## SnHgCu₂Se₂S₂ (Fmm2, no. 42), (001) biaxial strain, ε = +0.8%
r2SCAN meta-GGA results
distance from copper to the furthest atom in its first coordination sphere: 2.437 angstrom
out-of-plane strain ε⊥ for the (001) orientation: -1.062 %

## CuHg₂AlSe₄ (copper mercury aluminum selenide) (Cm, no. 8), +1% uniaxial deformation along [001]
r2SCAN meta-GGA results
distance from copper to the furthest atom in its first coordination sphere: 2.673 angstrom
avg. transverse strain εT: -0.256 %

## FeCuBr₂I₂ (P1, no. 1), (001) biaxial strain, ε = -1%
HSE06 hybrid DFT results
distance from copper to the furthest atom in its first coordination sphere: 2.609 angstrom
out-of-plane strain ε⊥ for the (001) orientation: 0.743 %

## La₂NiCuSi₄ (lanthanum nickel copper silicide) (Amm2, no. 38), (001) biaxial strain, ε = -2.4%
r2SCAN meta-GGA results
distance from copper to the furthest atom in its first coordination sphere: 2.451 angstrom
out-of-plane strain ε⊥ for the (001) orientation: 2.099 %

## intermetallic Ni₃Cu₃Ga₂ (Pmmm, no. 47)
r2SCAN meta-GGA results
distance from copper to the furthest atom in its first coordination sphere: 2.579 angstrom

## Ir2NiCu2Al5 (Cm), +1.5% biaxial strain in the (010) plane
r2SCAN meta-GGA results
distance from copper to the furthest atom in its first coordination sphere: 2.864 angstrom
out-of-plane strain ε⊥ for the (010) orientation: -0.543 %

## intermetallic Ni₃AuCu₂Sn₂ (Amm2, no. 38)
r2SCAN meta-GGA results
distance from copper to the furthest atom in its first coordination sphere: 3.112 angstrom

## intermetallic Pd₂Cu₁₃ (P-1, no. 2)
r2SCAN meta-GGA results
distance from copper to the furthest atom in its first coordination sphere: 2.695 angstrom